Computed values

Sn₂Si₂S₄Te₃Se, sheet / vdW-DF-C09 (remark: doubtful: it includes the strain energy of another functional's geometry) / alloy formation energy referenced to the corresponding SnSiS₂Se₂ and SnSiS₂Te₂ sheets: -2.897 meV/atom